Computed values

We ran r2SCAN+rVV10 on the reaction B-O + H2 → B-H + H-O of one molecule with one B-O bond in borosilicate glass (BSG) with 4 B atoms per 15 Si atoms (Si$_{30}$B$_8$O$_{72}$ cell) (single B–O bond (1.37 Å) selected for a low-lying transition state, with the B under attack coordinated by 3 O and the leaving O coordinated by 1 B + 1 Si, angle to the bond 125°, product state) (remark: the glass is a bond-switching model; the attacked bond doesn't fully break) and found that its d(B–O) between the attacked and leaving atoms is 1.74 Å, its B(attacked)–H(attacking, from the molecule) distance is 1.20 Å, its distance d(H–H) between the molecule's attacking atom and the atom being transferred is 2.21 Å and its distance between the leaving-group oxygen and the transferring hydrogen is 0.97 Å.